crystal & symmetry & lab value & functional & result \\
\hline
Y$_{3}$Sc$_{2}$Sb$_{3}$ & P6$_{3}$/mcm & - & PET-MAD-S 1.6 (machine-learned potential) & elastic constant C44 34.30 GPa; Poisson's ratio (Hill average) 0.245 \\
chalcopyrite zinc germanium arsenide & - & transverse speed of sound 2.73 km/s, Debye temperature 263 K (from elastic constants) & r2SCAN & elastic constant C44 57.80 GPa; Poisson's ratio (Hill average) 0.240; longitudinal speed of sound in a polycrystal 4.955 km/s; transverse speed of sound in a polycrystal 2.897 km/s; elastic Debye temperature 339.0 K \\